DFT results

ordered InTe0.5S0.5 (Fmmm, orthorhombic), -1% biaxial strain in the (100) plane
functional: PBE
volume: 30 Å³/atom